Q: What does r²SCAN give for AlSiP3 (space group Pnma, no. 62)?
A: The average on-site IFC (Al) is 120 N/m, the average on-site IFC (Si) is 245 N/m and the average on-site IFC (P) is 203 N/m.

Q: What does r2SCAN+U give for ZnCrRhO4 (space group Imma, no. 74)?
A: The average on-site IFC (Zn) is 159 N/m, the average on-site IFC (Cr) is 358 N/m, the average on-site IFC (Rh) is 530 N/m and the average on-site IFC (O) is 247 N/m.

Task: estimate the r2SCAN+rVV10 result for CsHo2Ag3Te5 (space group Cmcm, no. 63).
Answer: average on-site IFC (Cs) 31 N/m, average on-site IFC (Ag) 46 N/m, average on-site IFC (Ho) 83 N/m and average on-site IFC (Te) 92 N/m

Q: What does r²SCAN give for NaSr3Be3(BO3)3F4 (space group R3m, no. 160)?
A: The average on-site IFC (Na) is 59 N/m, the average on-site IFC (Sr) is 108 N/m, the average on-site IFC (Be) is 294 N/m, the average on-site IFC (B) is 651 N/m, the average on-site IFC (O) is 363 N/m and the average on-site IFC (F) is 103 N/m.

Task: estimate the r²SCAN result for BaAlGeF (space group P4/nmm, no. 129).
Answer: average on-site IFC (Ba) 90 N/m, average on-site IFC (Al) 101 N/m, average on-site IFC (Ge) 106 N/m and average on-site IFC (F) 61 N/m

Task: estimate the r²SCAN result for SrVO2(PO4) (space group P21/c).
Answer: average on-site IFC (Sr) 100 N/m, average on-site IFC (V) 626 N/m, average on-site IFC (P) 958 N/m and average on-site IFC (O) 313 N/m

Q: What does r²SCAN give for Na3BiMg2O6 (space group C2/m, no. 12)?
A: The average on-site IFC (Na) is 69 N/m, the average on-site IFC (Bi) is 513 N/m, the average on-site IFC (Mg) is 155 N/m and the average on-site IFC (O) is 168 N/m.

Q: What does r2SCAN+rVV10 give for WTe2 (space group R3m, no. 160)?
A: The average on-site IFC (W) is 287 N/m and the average on-site IFC (Te) is 176 N/m.

Task: estimate the r2SCAN+rVV10 result for In2Se3 (space group C2/m, no. 12).
Answer: average on-site IFC (In) 100 N/m and average on-site IFC (Se) 92 N/m

Q: What does r²SCAN give for SrIrIn2 (space group Cmcm)?
A: The average on-site IFC (Sr) is 64 N/m, the average on-site IFC (Ir) is 115 N/m and the average on-site IFC (In) is 95 N/m.

Q: What does r²SCAN give for diaspore (AlO(OH))?
A: The average on-site IFC (Al) is 344 N/m, the average on-site IFC (O) is 362 N/m and the average on-site IFC (H) is 228 N/m.

Q: What does r2SCAN+rVV10 give for C2H8Cl2MnN4O2 (space group Iba2)?
A: The average on-site IFC (Mn) is 109 N/m, the average on-site IFC (C) is 959 N/m, the average on-site IFC (O) is 428 N/m, the average on-site IFC (N) is 870 N/m, the average on-site IFC (H) is 268 N/m and the average on-site IFC (Cl) is 55 N/m.

Q: What does r²SCAN give for CdBeS2 (space group Pmc21)?
A: The average on-site IFC (Cd) is 107 N/m, the average on-site IFC (Be) is 114 N/m and the average on-site IFC (S) is 151 N/m.

Task: estimate the r2SCAN+U result for BaV3O8 (space group P-1, no. 2).
Answer: average on-site IFC (Ba) 54 N/m, average on-site IFC (V) 608 N/m and average on-site IFC (O) 235 N/m

Task: estimate the r²SCAN result for Hf5Si3 (space group P63/mcm, no. 193).
Answer: average on-site IFC (Hf) 191 N/m and average on-site IFC (Si) 165 N/m

Task: estimate the r²SCAN result for SrTb2S4 (space group Pnma, no. 62).
Answer: average on-site IFC (Sr) 63 N/m, average on-site IFC (Tb) 138 N/m and average on-site IFC (S) 101 N/m

Task: estimate the r²SCAN result for Ga5O7(OH) (space group P63mc, no. 186).
Answer: average on-site IFC (Ga) 301 N/m, average on-site IFC (O) 271 N/m and average on-site IFC (H) 255 N/m

Q: What does r2SCAN+rVV10 give for Re2O4Cl5 (space group P1, no. 1)?
A: The average on-site IFC (Re) is 909 N/m, the average on-site IFC (O) is 342 N/m and the average on-site IFC (Cl) is 114 N/m.

Q: What does r²SCAN give for YAgOTe (space group P4/nmm, no. 129)?
A: The average on-site IFC (Ag) is 55 N/m, the average on-site IFC (Y) is 166 N/m, the average on-site IFC (O) is 155 N/m and the average on-site IFC (Te) is 81 N/m.

Q: What does r2SCAN+rVV10 give for Ba4In2Te2S5 (space group P4/mbm, no. 127)?
A: The average on-site IFC (Ba) is 66 N/m, the average on-site IFC (In) is 148 N/m, the average on-site IFC (Te) is 85 N/m and the average on-site IFC (S) is 89 N/m.

Q: What does r2SCAN+U give for CaVF4 (space group C2/c, no. 15)?
A: The average on-site IFC (Ca) is 145 N/m, the average on-site IFC (V) is 220 N/m and the average on-site IFC (F) is 106 N/m.

Task: estimate the r2SCAN+rVV10 result for WMoSe3S (space group P3m1, no. 156).
Answer: average on-site IFC (W) 386 N/m, average on-site IFC (Mo) 365 N/m, average on-site IFC (Se) 201 N/m and average on-site IFC (S) 209 N/m

Task: estimate the r²SCAN result for raspite (PbWO4) (space group P21/c).
Answer: average on-site IFC (Pb) 89 N/m, average on-site IFC (W) 756 N/m and average on-site IFC (O) 235 N/m

Task: estimate the r²SCAN result for SrPdZn (space group Pnma, no. 62).
Answer: average on-site IFC (Sr) 69 N/m, average on-site IFC (Pd) 52 N/m and average on-site IFC (Zn) 59 N/m

Q: What does r²SCAN give for Cu8O7 (space group I-4m2)?
A: The average on-site IFC (Cu) is 200 N/m and the average on-site IFC (O) is 206 N/m.

Task: estimate the r2SCAN+rVV10 result for AgAu2F12 (space group P-1, no. 2).
Answer: average on-site IFC (Ag) 195 N/m, average on-site IFC (Au) 947 N/m and average on-site IFC (F) 160 N/m

Q: What does r2SCAN+U give for Ce(CO3)F (space group P-62c, no. 190)?
A: The average on-site IFC (Ce) is 194 N/m, the average on-site IFC (C) is 893 N/m, the average on-site IFC (O) is 387 N/m and the average on-site IFC (F) is 102 N/m.

Task: estimate the r²SCAN result for LaAuO3 (space group P21/m, no. 11).
Answer: average on-site IFC (La) 183 N/m, average on-site IFC (Au) 458 N/m and average on-site IFC (O) 185 N/m

Task: estimate the r2SCAN+rVV10 result for TlSmTe2 (space group R-3m).
Answer: average on-site IFC (Tl) 25 N/m, average on-site IFC (Sm) 92 N/m and average on-site IFC (Te) 70 N/m

Q: What does r²SCAN give for rhombohedral B4C (space group R-3m, no. 166)?
A: The average on-site IFC (B) is 379 N/m and the average on-site IFC (C) is 561 N/m.

Q: What does r2SCAN+rVV10 give for pyrite-type MnTe2?
A: The average on-site IFC (Mn) is 61 N/m and the average on-site IFC (Te) is 92 N/m.

Q: What does r²SCAN give for KSmPdO3 (space group C2/m, no. 12)?
A: The average on-site IFC (K) is 47 N/m, the average on-site IFC (Sm) is 199 N/m, the average on-site IFC (Pd) is 343 N/m and the average on-site IFC (O) is 165 N/m.